First-principles data

C$_{10}$H$_{4}$I$_{2}$ (P2$_{1}$/c) by r2SCAN+rVV10 shifted to the HSE06 gap => refractive index at long wavelengths 2.05, electronic permittivity 4.19, refractive index at 589 nm 2.19, birefringence at long wavelengths 0.581, birefringence at 589 nm 0.744, Abbe number 8.6
CsZnVCl$_{6}$ (C2) by r2SCAN+U+rVV10 shifted to the HSE06 gap => refractive index at long wavelengths 1.72, electronic permittivity 2.95, refractive index at 589 nm 1.75, birefringence at long wavelengths 0.025, birefringence at 589 nm 0.032, Abbe number 28
Ca$_{4}$HgCl$_{8}$ (C2/m) by r2SCAN+rVV10 shifted to the HSE06 gap => refractive index at long wavelengths 1.73, electronic permittivity 2.98, refractive index at 589 nm 1.76, birefringence at long wavelengths 0.034, birefringence at 589 nm 0.042, Abbe number 30
NaUF$_{6}$ (Fm-3m) by r2SCAN+U shifted to the HSE06 gap => refractive index at long wavelengths 1.41, electronic permittivity 1.98, refractive index at 589 nm 1.42, Abbe number 52, onset of direct absorption at 1 per μm 6.74 eV, calculated onset above band gap 2.38 eV